Simulation summary

According to r2SCAN+SOC, C2Ta3 [P4/mbm, no. 127] has a V/N of 12.0 Å3/atom.
According to GGA-PBEsol, ordered Zr0.5Ti1.5AgCu [I4mm, no. 107] has a V/N of 15.9 Å3/atom.
According to r2SCAN meta-GGA, BiIn2S6Sb [Pm, no. 6] has a V/N of 25.5 Å3/atom.
At the HSE06 hybrid DFT level, Sr2Co2OSe2F2 [I4/mmm] (at 12 GPa) shows a V/N of 13.9 Å3/atom.